DFT results

Calculations on the ligand transfer Cl* + Hacac → acac* + HCl, which hands acac to a top Cu atom (originally bonded to 3 Cl) on CuCl(110) (1.60 nm² cell) with HSE06-D3(BJ)//r2SCAN+rVV10 (remark: r2SCAN+rVV10 missed its lab check on barriers; a lower path may exist; the whole slab distorted, so it may not be the real surface) yield a forward activation barrier starting from the adsorbed reactant of 2.16 eV, an energy of the TS referenced to the separated reactants of 1.21 eV and a transition-state energy relative to the adsorbed products of -0.04 eV.
With transition-state theory on HSE06-D3(BJ)//r2SCAN+rVV10, we obtain for the reaction O-WF5* + ZnEt2 → O-WEtF4* + ZnEtF (ligand swap with a co-reactant; following O-H* + WF6 → O-WF5* + HF; the grafted W is bonded to one O of the surface) on SiO2(101) surface (α-cristobalite) bearing 4.9 OH/nm² as single silanols (surface cell area 1.63 nm²) (remark: not checked against measurements; a higher saddle may lie on the way; the products lie above the transition state) a log10(k/s⁻¹) from the adsorbed state at 100 °C of 2.4, a log10(k/s⁻¹) from the adsorbed state at 200 °C of 4.4, a log10(k/s⁻¹) from the adsorbed state at 300 °C of 5.6 and a log10(k/s⁻¹) from the adsorbed state at 400 °C of 6.5.
With HSE06 at r2SCAN's lattice, we obtain for the Si_Hf–Lu_Hf complex in baddeleyite-type hafnium(IV) oxide (charge state -1, C1 symmetry) an interatomic distance d_Si–O from the defect Si, averaged over 3 adjacent O atoms of 1.659 Å.
With r²SCAN, we obtain for La on Hf's site in a stack of monoclinic HfO2(010) between W(110) electrodes (10.5 Å from the electrode's outer plane at interface 1, in the monoclinic HfO2, at a site bonded to 7 O, 9.4×10¹³ per cm²) (remark: one site in one model; not checked against measurements) a defect formation energy (DFE) at the electrode's E_F, w.r.t. La(dhcp) and Hf(hcp) of 1.18 eV.
With r²SCAN, we obtain for a Si dangling bond (backed by three Si) near the interface of HfO2 on Si(001) (0.7 Å into the Si from interface 2, the lower (001) face of Si against HfO2, total charge 0, reaction: Si• + HCl → Si-Cl + H) (remark: one path at one site in one model; the released atom ends up bonded, not free; the products have a lower arrangement; only H's modes are counted; not checked against measurements) a vibrational zero-point term in the forward activation barrier for ¹H of -0.075 eV, a zero-point correction to the forward migration or reaction barrier for ²H of -0.053 eV, a zero-point energy correction to the reverse barrier for hydrogen of -0.103 eV, a change in reverse barrier height due to zero-point energy, D case of -0.073 eV, a reaction-energy shift from zero-point motion for ¹H of 0.027 eV and a reaction-energy shift from zero-point motion for ²H of 0.019 eV.
Calculations on a Zn atom (bonded to 4 O at 1.92 to 2.03 Å) in non-crystalline In-Zn oxide of metal composition In:Zn = 1:3 (quenched sample no. 4, free of defects) with r2SCAN with semicore states (remark: such values missed their lab check; a learned potential made the glass) yield a ⁶⁷Zn NMR quadrupolar coupling parameter C_Q of -15.4 MHz.
Calculations on the transition state in the aqueous cleavage of the Hf-O bond of Hf(OH)3-OSi(OH)3 (a cluster model of a silicate of Hf) by acid hydrolysis with H3O⁺ (3 further explicit waters, etchant at 1 mol/L, hydrolysis; at this point: Hf-O breaks) with ωB97M-V/SMD//B3LYP-D4 yield a Wiberg bond index of the Hf–O bond to the leaving group of 0.06, an IAO partial charge of the central Hf of 1.86 e and an IAO partial charge of the leaving oxygen atom of -0.88 e.
With r2SCAN+rVV10, we obtain for Pca2_1 ZrO2:Y with 6.25% Y on the cation sublattice and 1.56% compensating plus 1.56% uncompensated V_O on the O sublattice (no applied stress, one quasirandom Zr30Y2O62 supercell, lowest-energy route found for polarity inversion of 32 f.u., path unconstrained) a transition-state volume per cation of 34.18 Å3 and a theoretical energy band gap (at the transition state) of 1.53 eV.